First-principles data

We ran r2SCAN with spin–orbit coupling on n-type conduction in Pd1 Si1 Ti1 (Pnma) (remark: The undoped crystal's own electrons and holes change the coefficient by 10 μV/K or more up to 10²⁰ per cm³ at 300 K, up to 10²¹ at 600 K and up to 10²¹ at 900 K, and the second set's often at heavier doping and lower temperature too. Those values, of which some even have their sign reversed, hang on the overlap, and on giving electrons and holes the same relaxation time. HSE06 gives these bands no gap) and found that its Seebeck coefficient (1e+18 cm⁻³ doping, 300 K) is 36 uV/K, its Seebeck coefficient (1e+19 cm⁻³ doping, 300 K) is 35 uV/K, its Seebeck coefficient (1e+20 cm⁻³ doping, 300 K) is 21 uV/K and its Seebeck coefficient (1e+21 cm⁻³ doping, 300 K) is -38 uV/K. When Bi2 Ge2 Te5 (R3m) is calculated with r2SCAN+rVV10, the cell volume per atom is 31.7 Å3/atom. When Mg1 P4 (P21/c) is calculated with r²SCAN (remark: without LO-TO splitting), the top zone-centre optical mode is 491 cm-1. We ran r2SCAN with spin–orbit coupling on electrons in BeGeAsP (Cc) (remark: The undoped crystal's own electrons and holes change the coefficient by 10 μV/K or more up to 10¹⁸ per cm³ at 900 K, and the second set's often at heavier doping and lower temperature too. Those values hang on the gap, and on giving electrons and holes the same relaxation time. r2SCAN usually makes a gap too narrow. HSE06 gives these bands a gap of 1.33 eV) and found that its Seebeck coefficient (1e+18 cm⁻³ doping, 900 K) is -542 uV/K, its Seebeck coefficient (1e+19 cm⁻³ doping, 900 K) is -406 uV/K, its Seebeck coefficient (1e+20 cm⁻³ doping, 900 K) is -224 uV/K and its Seebeck coefficient (1e+21 cm⁻³ doping, 900 K) is -109 uV/K.